First-principles data

With r2SCAN, we obtain for Sr9Ni2Pd19 (P-3m1) (remark: the magnetic order is undecided) a maximum on-site magnetic moment of 0.82 μB, a net magnetization of 0.04 T, a Fermi-level spin polarization magnitude of 26 % and a min(E_non-FM) − EFM of 1 meV per magnetic atom.

With r2SCAN+U, we obtain for YNiNbO5 (Pc) a maximum on-site magnetic moment of 1.65 μB, a net magnetization of 0.00 T and a min(E_non-FM) − EFM of -45 meV per magnetic atom.

Calculations on Hf2VO6 (P42/mnm) with r2SCAN+U (remark: the magnetic order is undecided) yield a maximum on-site magnetic moment of 0.83 μB, a net magnetization of 0.11 T and a min(E_non-FM) − EFM of 0.0 meV per magnetic atom.

With r2SCAN+rVV10, we obtain for tetragonal WSnO3 (No. 129) (remark: the magnetic order is undecided) a maximum on-site magnetic moment of 0.13 μB, a net magnetization of 0.03 T, a Fermi-level spin polarization magnitude of 14 % and a min(E_non-FM) − EFM of 3 meV per magnetic atom.

With r2SCAN+rVV10, we obtain for NiAu4S3 (P1) a maximum on-site magnetic moment of 1.07 μB, a net magnetization of 0.00 T, a Fermi-level spin polarization magnitude of 0.00 % and a min(E_non-FM) − EFM of -16 meV per magnetic atom.

Calculations on monoclinic CrMn2SbS6 (No. 15) with r2SCAN+rVV10 (remark: the magnetic order is undecided) yield a maximum on-site magnetic moment of 4.01 μB, a net magnetization of 0.40 T, a Fermi-level spin polarization magnitude of 22 % and a min(E_non-FM) − EFM of -3 meV per magnetic atom.

With r2SCAN+U, we obtain for LiV2F6 (P42/mnm) a maximum on-site magnetic moment of 1.92 μB, a net magnetization of 0.58 T, a Fermi-level spin polarization magnitude of 100 % and a min(E_non-FM) − EFM of 13 meV per magnetic atom.

Calculations on tetragonal NbMg3O5 (No. 107) with r2SCAN yield a maximum on-site magnetic moment of 0.36 μB, a net magnetization of 0.00 T and a min(E_non-FM) − EFM of -14 meV per magnetic atom.

Calculations on Zr4C3 (R-3m) with r2SCAN yield a maximum on-site magnetic moment of 0.07 μB and a min(E_non-FM) − EFM of -6.7 meV per magnetic atom.

With r2SCAN+U, we obtain for orthorhombic In2FeMnO6 (No. 73) (remark: the magnetic order is undecided) a maximum on-site magnetic moment of 4.00 μB, a net magnetization of 0.00 T and a min(E_non-FM) − EFM of -14 meV per magnetic atom.

With r2SCAN, we obtain for orthorhombic AlInMnCrTi4 (No. 25) a maximum on-site magnetic moment of 3.63 μB, a net magnetization of 0.07 T and a Fermi-level spin polarization magnitude of 74 %.

Calculations on triclinic Cu2SeO6 (No. 2) with r2SCAN+U yield a maximum on-site magnetic moment of 0.71 μB, a net magnetization of 0.11 T and a min(E_non-FM) − EFM of -25 meV per magnetic atom.

Calculations on monoclinic MoHfCl8 (No. 3) with r2SCAN+U+rVV10 yield a maximum on-site magnetic moment of 1.35 μB, a net magnetization of 0.00 T and a min(E_non-FM) − EFM of -2 meV per magnetic atom.

Calculations on rhombohedral Fe2F7 (No. 148) with r2SCAN+U yield a maximum on-site magnetic moment of 4.08 μB, a net magnetization of 0.12 T and a min(E_non-FM) − EFM of -146 meV per magnetic atom.

Calculations on cubic GaCoFe2 (No. 216) with r2SCAN yield a maximum on-site magnetic moment of 2.79 μB, a net magnetization of 1.59 T, a Fermi-level spin polarization magnitude of 51 % and a min(E_non-FM) − EFM of 104.4 meV per magnetic atom. Experimentally, GaCoFe2 (L2_1, Fm-3m) has a saturation moment per atom of 1.27 μB.

Calculations on rhombohedral WFe3O6 (No. 148) with r2SCAN+U (remark: the magnetic order is undecided) yield a maximum on-site magnetic moment of 3.41 μB, a net magnetization of 0.00 T and a min(E_non-FM) − EFM of -4 meV per magnetic atom.

With HSE06, we obtain for Al2VO4 (Imma) a maximum on-site magnetic moment of 2.10 μB, a net magnetization of 0.00 T and a min(E_non-FM) − EFM of -285 meV per magnetic atom.

Calculations on Ti2TaC2 (R-3m) with r2SCAN yield a maximum on-site magnetic moment of 0.15 μB, a net magnetization of 0.12 T, a Fermi-level spin polarization magnitude of 0.00 % and a min(E_non-FM) − EFM of 12 meV per magnetic atom.

Calculations on NiVF4 (P21212) with r2SCAN+U yield a maximum on-site magnetic moment of 2.26 μB, a net magnetization of 0.00 T and a min(E_non-FM) − EFM of -22 meV per magnetic atom.

Calculations on hexagonal TaGdN2 (No. 194) with r2SCAN (remark: the magnetic order is undecided) yield a maximum on-site magnetic moment of 6.87 μB, a net magnetization of 1.66 T, a Fermi-level spin polarization magnitude of 88 % and a min(E_non-FM) − EFM of 2 meV per magnetic atom.

With r2SCAN+U, we obtain for hexagonal TiCrCuO4 (No. 173) (remark: the magnetic order is undecided) a maximum on-site magnetic moment of 2.42 μB, a net magnetization of 0.00 T and a min(E_non-FM) − EFM of -17 meV per magnetic atom.

With HSE06, we obtain for Fe2GeO5 (Pnnm) a maximum on-site magnetic moment of 3.99 μB, a net magnetization of 0.00 T and a min(E_non-FM) − EFM of -232 meV per magnetic atom.

Calculations on triclinic Sn2Mn2Ni3Na2O10 (No. 2) with r2SCAN yield a maximum on-site magnetic moment of 4.17 μB, a net magnetization of 0.00 T and a min(E_non-FM) − EFM of -70 meV per magnetic atom.

With r2SCAN+rVV10, we obtain for Fe2SeS2 (P-1) (remark: the magnetic order is undecided) a maximum on-site magnetic moment of 3.26 μB, a net magnetization of 0.07 T, a Fermi-level spin polarization magnitude of 38 % and a min(E_non-FM) − EFM of -254 meV per magnetic atom.